Computed values

With HSE06, we obtain for substitutional F on the O site paired with substitutional Y on the Zr site in m-ZrO2 (charge -1, spin 1/2, on the O site with 3 Zr at a mean 2.09 Å, about C1 symmetry, nucleus: Zr with 7 O at 2.08 to 2.26 Å, 3.24 Å from the atom with the most spin) (remark: hardly checked against measurements for such a metal; the orbital term is left out, and may be large; the isotropic part lacks core polarization) an axial hyperfine parameter b of ⁹¹Zr (defined by A∥ = a + 2b) of -6.61 MHz.